Calculated properties

Mn2TlBr6 (No. 162)
functional: r2SCAN+U+rVV10
mean electron mass: 0.61 m_e

trirutile Ta2CuO6
functional: HSE06
mean electron mass: 1.30 m_e

Fe2(OH)3Cl (P21/c)
functional: r2SCAN+U
mean electron mass: 0.44 m_e

AlDyO3 (No. 62)
functional: r2SCAN
mean electron mass: 1.80 m_e

LiCuO2 (C2/m)
functional: r2SCAN
mean electron mass: 0.93 m_e

NbCaF7 (No. 11)
functional: r2SCAN
mean electron mass: 16.00 m_e

ZrSc2Rb2Te6 (No. 12)
functional: r2SCAN+rVV10
mean electron mass: 0.69 m_e

Li2YNpCl8 (P2/m)
functional: r2SCAN+rVV10
mean electron mass: 29.00 m_e

CuNi2Ti3P6O24 (No. 1)
functional: r2SCAN+U
mean electron mass: 48.00 m_e

Tl3F4 (No. 166)
functional: r2SCAN
mean electron mass: 2.10 m_e

Ag4O2N2S (No. 33)
functional: r2SCAN
mean electron mass: 0.57 m_e

C14H10BrN3O3S (No. 2)
functional: r2SCAN+rVV10
mean electron mass: 5.80 m_e

CoSbAsO6 (P-31c)
functional: r2SCAN+U
mean electron mass: 0.32 m_e

ThCdF6 (No. 225)
functional: r2SCAN
mean electron mass: 0.75 m_e

C11H16N2O3 (No. 2)
functional: r2SCAN+rVV10
mean electron mass: 12.00 m_e

ZnBaCl4 (No. 52)
functional: r2SCAN+rVV10
mean electron mass: 0.51 m_e